First-principles data

a free-standing (-111) film of 6 cation layers cut from monoclinic (P21/c) HfO2, bare, doped with 1 Nb for Hf and 1 N for O per 44 Å² cell, dopants in the middle layers | r2SCAN+rVV10 (remark: not checked against measurements) | solution energy (taking up monoclinic NbON and giving off monoclinic HfO2): 0.566 eV per Nb | magnitude of the doping-induced change in the vacuum-level step: 0.06 eV